First-principles data

1. Sr3SnS4 in Pmm2, no. 25: r2SCAN+rVV10 elastic constant (C11) 96.4 GPa, elastic constant (C12) 18.4 GPa, elastic constant (C13) 44.7 GPa, elastic constant (C22) 121 GPa, elastic constant (C23) 17.7 GPa, elastic constant (C33) 87.9 GPa
2. Rb3AcSb2O6 in P-3m1, no. 164: HSE calculated least direct gap 4.40 eV, calculated band gap with spin-orbit coupling 4.02 eV, calculated least direct gap with spin-orbit coupling 4.34 eV
3. Sc6P3TeS2 in C2/m, no. 12: r²SCAN states at Fermi level with spin-orbit coupling 0.38 per eV per atom
4. Cu4Al in I4/m, no. 87: r²SCAN formation energy -0.16 eV/atom